Computed values

an O vacancy with added 2 F near the interface of amorphous SiO2 on amorphous InGaZnO4, 1.3 Å into the amorphous InGaZnO4 from interface 1 by HSE06 (remark: one site in one model; a lower structure may be missing; not checked against measurements) => passivation reaction energy (negative if exothermic) exchanging atoms with F2 molecules (Fermi level at mid-gap of amorphous InGaZnO4) -4.66 eV, passivation reaction energy (negative if exothermic) from 2 HF, releasing H2 (Fermi level at mid-gap of amorphous InGaZnO4) 1.15 eV
defect complex of C_O and F near the interface of amorphous Al2O3 on amorphous InGaZnO4, distance from interface 1 into the amorphous InGaZnO4: 2.8 Å by r²SCAN (remark: one site in one model; includes a wider rearrangement of the stack; an unsure charge correction; not checked against measurements) => passivation reaction energy (negative if exothermic) exchanging atoms with F2 molecules (Fermi level at mid-gap of amorphous InGaZnO4) -3.52 eV, passivation reaction energy (negative if exothermic) from HF, releasing 1/2 H2 (Fermi level at mid-gap of amorphous InGaZnO4) -0.70 eV
near-interfacial V_O defect containing 2 added F atoms, a-Al2O3 on a-InGaZn4O7, distance from interface 1 into the amorphous InGaZn4O7: 2.2 Å by r²SCAN (remark: one site in one model; a lower structure may be missing; not checked against measurements) => passivation reaction energy (negative if exothermic) exchanging atoms with F2 molecules (Fermi level at mid-gap of amorphous InGaZn4O7) -7.14 eV, passivation reaction energy (negative if exothermic) from 2 HF, releasing H2 (Fermi level at mid-gap of amorphous InGaZn4O7) -1.51 eV